Computed values

## c-In2O3, nearest-neighbor Ga_In–H_i pair, net charge +1, at the In lattice position having 6 O atoms 2.13 to 2.23 Å away
r2SCAN results
remark: such values missed their lab check, which had only other elements
initial-state shift in In 3d core-electron binding energy (ΔCEBE) from its perfect-crystal value, for a single atom 2.3 Å from the defect center: 0.57 eV
initial-state In 3d core-level binding-energy shift relative to the perfect crystal (single atom 2.4 Å from the defect center, lower value of the 2 inequivalent sites at that distance): 0.39 eV
initial-state chemical shift of the indium 3d binding energy, referenced to the perfect lattice, for the atom with the higher value of 2 distinct kinds lying 2.4 Å from the centre of the defect: 0.51 eV
initial-state shift in In 3d core-electron binding energy (ΔCEBE) from its perfect-crystal value, for a single atom 3.8 Å from the defect center: 0.44 eV
mean initial-state In 3d binding energy shift of 2 atoms at 4.5 Å from the defect centre, relative to the pristine crystal: 0.29 eV